DFT results

Q: What does AM05 give for Ca2Mg2Au4AlGa [C222]?
A: The calculated band gap is 0.00 eV.